Calculated properties

Compound; Space group; Case; Functional; Remark; Result
SiMe3(NMe2) adsorbed on α-cristobalite SiO2(101) with 2.4 OSiMe3 and 2.4 OH per nm²; -; coverage 0.61 per nm², intact; r²SCAN+rVV10; one of several forms of this termination; "shortest O-H···N hydrogen bond length, from surface H to acceptor N 1.74 Å; largest change in d(Si–N) from the free to the adsorbed molecule 0.040 Å; largest change in d(C–N) from the free to the adsorbed molecule 0.021 Å"
platinum (Pt); Fm-3m, no. 225; N at a vacancy trap site, nitrogen with 4 Pt in its first coordination shell; r²SCAN; run without spin, though r2SCAN would give the crystal moments; "q_Bader(N) -0.66 e; N Bader volume 7.1 Å³"
the gas-phase dissociative ionization e⁻ + MoCp(CO)2(NO) → MoCp(CO)(NO)⁺ + CO + 2 e⁻; -; -; ωB97M-V//ωB97X-D3(BJ); "not checked against measurements; far from the other functionals; the double hybrid and the other functionals disagree"; 0 K thermochemical limit for the reaction 8.95 eV
monoclinic hafnium dioxide; P21/c, no. 14; carbon atom occupying an oxygen lattice site, O_3c site, defect charge -2, N_def = 1×10²⁰ cm⁻³, scattering by carriers omitted, directional average; r²SCAN + T-matrix and Boltzmann transport; "this method missed its lab check on dopants that give free carriers; the host's anharmonic force constants fit less well than usual"; lattice thermal conductivity at room temperature with defect scattering from the mass difference only 13.0 W m-1 K-1